Computed values

ThNaKF6(0001) (space group P-3), K-terminated, with 3 F beneath, from the bulk band edges | HSE06 | CBM depth below vacuum -0.53 eV
ordered In0.25Al0.75Sb (space group P-43m), antisite Sb on the Al sublattice | r²SCAN+rVV10 with HSE06 band edges | zero-phonon line energy E_ZPL for capture of a hole by the defect with charge 0 0.81 eV | lattice relaxation energy for hole capture by the 0 charge state 0.07 eV | luminescence peak if a centre of charge 0 captures a hole radiatively 0.74 eV | full width at half maximum of the emission band at room temperature for hole capture at charge 0 0.14 eV
UP4S12(100) (space group I4_1/a), PS-terminated, with S beneath | r²SCAN+rVV10 | S surface-atom displacement along the outward normal, referenced to the slab center -0.12 angstrom | P surface-atom displacement along the outward normal, referenced to the slab center -0.17 angstrom
Bi2Ti (space group Fddd), isolated Ga solute atom | r²SCAN (remark: it replaces Bi; with a chemical potential of 0.0 eV for the replaced atom) | enthalpy of solution from the pure element -0.05 eV
MnSrLi3N3(0001) (space group R-3), terminated by 3 Li, with 3 N beneath, from the bulk band edges | HSE06 | ionization energy 3.32 eV
Ag4Cu3F10 (space group I4/mmm), (001) surface, ending in F over Ag | r²SCAN | isotropic surface stress f (tensile positive) 0.4 N/m
ordered BeTe0.6Se0.4 (space group I-4m2), hole self-trapping | r²SCAN (remark: no self-trapped carrier was found) | energy gain of the trapped state over the delocalized state 0.00 eV
Cu2CdSnTe3S (space group Cm), N on S's site, in the growth that favours it most | r²SCAN+rVV10 with HSE06 band edges | defect formation energy with EF halfway between the VBM and CBM 2.63 eV
Pt3PdCa2Ge4(001) (space group P-4m2), Ge-terminated, with PdPt beneath | r²SCAN | workfunction 4.54 eV
C4H6CdClN3O3S(10-2) (space group P-1), terminated by H (out of O2H), with 2 O (out of O2H) and C beneath | r²SCAN+rVV10 | H surface-atom displacement along the outward normal, referenced to the slab center 0.02 angstrom
AgAlS1.792Te0.208 (space group I-42d), chemically disordered alloy | r²SCAN+rVV10 | mean atomic volume 21.8 Å^3/atom
Rh2HgSe4 (space group Fd-3m), antisite Hg on the Rh sublattice, at the chemical potential limit most favorable to the defect | r²SCAN with HSE06 band edges (remark: further charges may be stable) | E_f(q = +1, EF = E_VBM) 1.41 eV | E_f(q = 0, EF = E_VBM) 1.69 eV | E_f(q = -1, EF = E_VBM) 1.93 eV
SrSn (space group Cmcm), (001) surface, ending in SrSn over SrSn | r²SCAN | isotropic surface stress f (tensile positive) 1.4 N/m
V3Si0.5Ga0.5 (space group Pm-3n), chemically disordered alloy | r²SCAN | enthalpy of formation -0.37 eV per atom
Gd2NCl3(010) (space group Pbcn), terminated by 0.5 Cl (out of NCl), with Gd, Cl, NCl0.5 (out of NCl) and Cl beneath, from the bulk band edges | r²SCAN | CBM depth below vacuum 2.68 eV
Zr4CN(101) (space group Imma), terminated by half a plane of C, with 4 Zr beneath | r²SCAN | workfunction 4.43 eV
Cd4ZnTe5 (space group R3m), Sm on Cd's site, site 3a at 0 0 0, in the growth that favours it most | r²SCAN+rVV10 with HSE06 band edges | defect formation energy with EF halfway between the VBM and CBM 1.07 eV
Ag3AsS4 (space group Pmn2_1), substitutional Cl impurity at the S site, 4b (0.23, 0.66, 0.58) | r²SCAN with HSE06 band edges | zero-phonon line energy E_ZPL for capture of a hole by the defect with charge 0 0.81 eV | lattice relaxation energy for hole capture by the 0 charge state 0.42 eV | mean phonon energy ħω for hole capture at q = 0 13 meV | lower bound on the Huang–Rhys factor S for hole capture in charge state 0 31.7 | classical barrier ΔEb for non-radiative hole capture in the 0 charge state 0.09 eV | luminescence peak if a centre of charge 0 captures a hole radiatively 0.40 eV
PuSnOSe2 (space group P4/nmm) | r²SCAN+rVV10 | enthalpy of formation -1.79 eV per atom
4H-SiC, pair made of a substitutional As impurity at the Si site and antisite C on the Si sublattice | r²SCAN | E_bind (As_Si• + C_Si× -> (As_Si-C_Si)•, positive = bound) 0.12 eV
monoclinic HfO2 (space group P2_1/c), pair made of a substitutional Ca impurity at the Hf site and a substitutional Ca impurity at the Hf site | HSE06 (remark: the host may rearrange around Ca_Hf–Ca_Hf(0); the host may rearrange around Ca_Hf(0)) | E_bind (Ca_Hf× + Ca_Hf× -> (Ca_Hf-Ca_Hf)×, positive = bound) 0.36 eV
BaWO4 (space group P21/c), (100) surface, ending in O over 2 O, from the bulk band edges | r²SCAN | CBM depth below vacuum 2.50 eV
Ag2La2O2TeSe (space group P4mm), vacancy on the Se sublattice, at the chemical potential limit most favorable to the defect | r²SCAN with HSE06 band edges | defect formation energy with EF halfway between the VBM and CBM 1.73 eV
Sc2TeS2 (space group Immm), vacancy on the S sublattice | r²SCAN+rVV10 with HSE06 band edges (remark: further charges may be stable) | transition level ε(1+/2+) measured from the VBM 0.86 eV | transition level ε(1+/2+) measured down from the CBM 0.66 eV
alpha-FeP4(131), terminated by 7 P, with 5 P beneath, from the bulk band edges | r²SCAN | CBM depth below vacuum 4.21 eV
orthorhombic MnCoSi (space group Pnma), neutral Co vacancy, Co-rich | r²SCAN | E_f 1.81 eV
CrBa3O5(101) (space group I4/mcm), terminated by half a plane of O, with O and Ba beneath, from the bulk band edges | r²SCAN+U | CBM depth below vacuum 1.81 eV
LuTlTe2 (space group R-3m), substitutional Mg impurity at the Lu site, at the chemical potential limit most favorable to the defect | r²SCAN+rVV10 with HSE06 band edges (remark: Its formation energy is below zero at every Fermi level, so either the crystal takes up this defect in bulk, or a competing phase that would limit it isn't listed) | E_f(q = 0, EF = E_VBM) -0.24 eV | E_f(q = -1, EF = E_VBM) -0.23 eV
Zr6ON (space group R32), (10-11) surface, ending in half a plane of Zr over Zr and O | r²SCAN | workfunction 3.18 eV
ordered Hf0.5Zr0.5O2(110) (space group I4_1md), terminated by 2 O, with HfZr beneath, from the bulk band edges | r²SCAN | CBM depth below vacuum 3.51 eV
In6TeO12(10-11) (space group R-3), InO2-terminated, with In beneath, from the bulk band edges | r²SCAN | CBM depth below vacuum 5.41 eV
Zr4O(10-11) (space group R-3), terminated by half a plane of O, with Zr, Zr, Zr and O beneath | r²SCAN | surface energy σ 2.01 J/m²